r2SCAN run on post-perovskite MgGeO3 finished: shear modulus = 76.0 GPa, Young's modulus = 201 GPa, Poisson ratio = 0.32, density = 5.29 g/cm³, hydrostatic bulk modulus = 188 GPa, universal anisotropy index = 3.5 [measured: MgGeO3 (ilmenite, R-3): density = 4.97 g/cm³, bulk modulus = 195 GPa (powder, isothermal, diamond anvil cell XRD)]
r2SCAN run on CaZnF4 (space group I41/amd) finished: shear modulus = 15.0 GPa, Young's modulus = 42.1 GPa, Poisson ratio = 0.40, density = 3.43 g/cm³, hydrostatic bulk modulus = 72.1 GPa, universal anisotropy index = 26
r2SCAN run on NiPd2Sb2 (space group Ibam) finished: shear modulus = 39.4 GPa, Young's modulus = 106 GPa, Poisson ratio = 0.35, density = 9.59 g/cm³, hydrostatic bulk modulus = 115 GPa, universal anisotropy index = 0.71
r2SCAN+U run on α-MoNiO4 (space group C2/m, No. 12) finished: shear modulus = 51.6 GPa, Young's modulus = 138 GPa, Poisson ratio = 0.33, density = 4.92 g/cm³, hydrostatic bulk modulus = 136 GPa, universal anisotropy index = 0.39
r2SCAN run on Ti2Cr3Si (space group P63/mmc) finished: shear modulus = 74.9 GPa, Young's modulus = 200 GPa, Poisson ratio = 0.33, density = 5.86 g/cm³, hydrostatic bulk modulus = 199 GPa, universal anisotropy index = 0.32
r2SCAN run on Zn9Hf2Y (space group R-3m, No. 166) finished: shear modulus = 61.1 GPa, Young's modulus = 154 GPa, Poisson ratio = 0.26, density = 8.81 g/cm³, hydrostatic bulk modulus = 107 GPa, universal anisotropy index = 0.04
r2SCAN run on RhPt4Cu3 (space group I4/mmm) finished: shear modulus = 80.9 GPa, Young's modulus = 217 GPa, Poisson ratio = 0.34, density = 16.2 g/cm³, hydrostatic bulk modulus = 229 GPa, universal anisotropy index = 0.71
r2SCAN run on NiZr2Si2 (space group C2/m, No. 12) finished: shear modulus = 86.8 GPa, Young's modulus = 221 GPa, Poisson ratio = 0.27, density = 6.17 g/cm³, hydrostatic bulk modulus = 164 GPa, universal anisotropy index = 0.40
r2SCAN run on CaMg3Rh4 (space group P4/mmm) finished: shear modulus = 53.3 GPa, Young's modulus = 137 GPa, Poisson ratio = 0.29, density = 6.85 g/cm³, hydrostatic bulk modulus = 108 GPa, universal anisotropy index = 0.15
r2SCAN run on InSc2Sb (space group I-4m2, No. 119) finished: shear modulus = 42.5 GPa, Young's modulus = 107 GPa, Poisson ratio = 0.26, density = 5.96 g/cm³, hydrostatic bulk modulus = 73.1 GPa, universal anisotropy index = 1.8
r2SCAN run on Sn2Ag2LaCa2 (space group R-3m, No. 166) finished: shear modulus = 31.8 GPa, Young's modulus = 77.3 GPa, Poisson ratio = 0.22, density = 5.81 g/cm³, hydrostatic bulk modulus = 42.0 GPa, universal anisotropy index = 0.43
r2SCAN run on tetrabasic lead sulfate (Pb5O8S) finished: shear modulus = 15.8 GPa, Young's modulus = 40.1 GPa, Poisson ratio = 0.27, density = 7.79 g/cm³, hydrostatic bulk modulus = 27.2 GPa, universal anisotropy index = 0.65 [measured: density = 8.1 g/cm³ (monoclinic, experimental)]